DFT results

| formula | symmetry | case | method | remark | g(E$_{F}$), electronic density of states per atom at the Fermi level [states/(eV atom)] |
|---|---|---|---|---|---|
| cubic IrAl | Pm$\bar{3}$m | free-standing wire, 0.83 nm across and running along [100],, 12 atoms per repeat, as Al6Ir6 | r2SCAN meta-GGA | - | 0.383 |
| cubic RuAl | Pm$\bar{3}$m | free-standing wire, 0.81 nm across and running along [111],, 20 atoms per repeat, as Al10Ru10 | r2SCAN meta-GGA | magnetic here, unlike the bulk, perhaps spuriously; functionals differ widely on its moments; another spin state competes | 0.515 |
| cubic CoSi | P2$_{1}$3 | free-standing wire, 0.75 nm across and running along [111],, 32 atoms per repeat, as Co16Si16 | RPBE on rescaled r2SCAN geometries | partly reconstructed from the ideal cut; a lower magnetic state may have been missed | 0.868 |
| NiSi2 | Fm-3m | randomly placed interstitial N atoms, 12.1 per 100 lattice sites | LDA on PBEsol geometries | not fully relaxed | 0.25 |